Computed values

[r²SCAN] (1 1 0)-oriented cubic Gd1 Rh1 Te1 surface [F-43m, #216]: work function = 3.22 eV
[r²SCAN] (3 1 -1)-oriented monoclinic N3 Zr4 surface [C2/m, #12]: work function = 2.79 eV
[r²SCAN] (0 0 1)-oriented monoclinic Ir2 O1 Sc6 surface [P21/c, #14]: work function = 3.03 eV
[r²SCAN] (1 0 3)-oriented tetragonal Pt1 Ti2 surface [I4/mmm, #139]: work function = 4.29 eV
[r²SCAN] (0001)-oriented rhombohedral Co2 Fe1 Sc1 surface [R-3m, #166]: work function = 3.14 eV
[r²SCAN] Sr3Nb2O7 [I4/mmm], (103) surface: work function = 2.78 eV
[r²SCAN] (1 1 2)-oriented tetragonal Co1 Fe6 Si1 surface [P4/mmm, #123]: work function = 4.81 eV
[r²SCAN+rVV10] (2 0 -1)-oriented monoclinic Nb2 Pd1 S6 surface [C2/m, #12]: work function = 5.80 eV
[r²SCAN] TaCo2Al5 [I4/mmm], (116) surface, no spin: work function = 4.40 eV
[r²SCAN] (1 0 0)-oriented orthorhombic P3 Pd3 Zr2 surface [Pnma, #62]: work function = 4.32 eV
[r²SCAN] Ni2Ge [P63/mmc], (11-20) surface, no spin: work function = 4.94 eV
[r²SCAN] ZrMnSi2 [Immm], (101) surface: work function = 3.36 eV
[r²SCAN] (3 1 0)-oriented cubic Ni3 Sn7 surface [Im-3m, #229], spin-unpolarized: work function = 4.29 eV
[r²SCAN+rVV10] (2 2 1)-oriented AuCu3-type ThSn3 surface: work function = 3.91 eV
[r²SCAN] (6 0 -1)-oriented monoclinic Co1 La4 Sn1 surface [C2/m, #12]: work function = 3.04 eV
[r²SCAN] (0 4 1)-oriented monoclinic As1 Au2 P2 surface [C2/m, #12]: work function = 5.34 eV
[r²SCAN] Y2Ge3 [Immm], (110) surface: work function = 4.01 eV
[r²SCAN] (2 1 1)-oriented cubic Ca3 O1 Zn1 surface [Pm-3m, #221]: work function = 2.79 eV
[r²SCAN] (11-23)-oriented rhombohedral Hf3 O1 surface [R-3c, #167]: work function = 3.88 eV
[r²SCAN] Ga2Ti7O6 [C2/m], (40-1) surface: work function = 4.25 eV
[r²SCAN] (1 3 1)-oriented orthorhombic B3 Cr2 surface [Cmcm, #63]: work function = 4.96 eV
[r²SCAN] (3 1 0)-oriented tetragonal Mg1 N5 Zr4 surface [I4/m, #87]: work function = 2.06 eV
[r²SCAN+rVV10] (0 1 0)-oriented orthorhombic Ge1 Te4 Y1 surface [Cmc21, #36]: work function = 5.23 eV
[r²SCAN] (0 0 1)-oriented orthorhombic B2 C6 Ca1 surface [Cmmm, #65]: work function = 2.64 eV
[r²SCAN] (1 5 1)-oriented orthorhombic Co5 Fe1 surface [Cmmm, #65]: work function = 4.66 eV
[r²SCAN] BaPd2S4 [P21/m], (101) surface: work function = 4.11 eV
[r²SCAN] MgAg2Cd [Fm-3m], (110) surface: work function = 4.28 eV
[r²SCAN] (10-14)-oriented trigonal Mg1 Sc2 Zn3 surface [P-3m1, #164]: work function = 3.94 eV
[r²SCAN] (1 3 0)-oriented orthorhombic As1 C1 Hf3 surface [Cmcm, #63]: work function = 3.75 eV
[r²SCAN] (1 1 -1)-oriented monoclinic C2 Ta1 Ti2 surface [C2/c, #15]: work function = 3.61 eV
[r²SCAN+rVV10] Sr2Ho3Se6 [C2/m], (131) surface: work function = 2.66 eV
[r²SCAN] (10-12)-oriented trigonal Al4 C1 N3 Ti8 surface [P-3m1, #164]: work function = 3.67 eV